DFT results

Be3LaN3 (space group #223) was studied in r²SCAN, where its formation energy equals -1.2 eV per atom.

YZr8Al2Pb4N4 (space group Pm) was studied in PBEsol, where its formation energy equals -1.0 eV per atom.

Within r²SCAN, Cu2Ge5Ni13 (space group #83) is found to have a formation energy of -0.2 eV per atom.

Within r²SCAN, Al8CO4N4 (space group P1) is found to have a formation energy of -2.1 eV per atom.

brannerite-type copper metavanadate (space group #12) was studied in r2SCAN+U+rVV10, where its formation energy equals -2.0 eV per atom.

Within r2SCAN+rVV10, Au3Li5NaSn3 (space group #156) is found to have a formation energy of -0.5 eV per atom.

Within r²SCAN, FeRh2Zn (space group #139) is found to have a formation energy of -0.4 eV per atom.

W3Sb2O12 (space group P63) was studied in r2SCAN+U+rVV10, where its formation energy equals -2.0 eV per atom.

S10Sc3Ta2 (space group #12) was studied in r2SCAN+D4, where its formation energy equals -1.6 eV per atom.

CuO2Pm (space group #166) was studied in r²SCAN, where its formation energy equals -2.5 eV per atom.

Mg12Be12Al3Si22P47 (space group P1) was studied in LAK, where its formation energy equals -0.4 eV per atom.

As4Co2Ge2Os (space group #14) was studied in r²SCAN, where its formation energy equals -0.1 eV per atom.

CaFeLaO6Ta (space group #7) was studied in r2SCAN+U, where its formation energy equals -3.2 eV per atom.

ruthenium monohydride (RuH) (space group #225) was studied in r²SCAN, where its formation energy equals 0.1 eV per atom.

Within r²SCAN, GaMnO3 (space group #2) is found to have a formation energy of -2.0 eV per atom.

Within r²SCAN, As3CoFe2Ta2Ti (space group #44) is found to have a formation energy of -0.5 eV per atom.